Calculated properties

- rutile TiO2 (P42/mnm, tetragonal), Ni_Ti defect, charge +1, spin 1/2, about C1 symmetry, nucleus: Ti with 6 O at 1.82 to 2.24 Å, 2.24 Å from the atom with the most spin: HSE06 (remark: hardly checked against measurements for such a metal; this charge is never the stable one; the ground state is unsure) ⁴⁷Ti isotropic hyperfine coupling constant 2.03 MHz, ⁴⁷Ti anisotropic hyperfine coupling b (A∥ = a + 2b) -0.08 MHz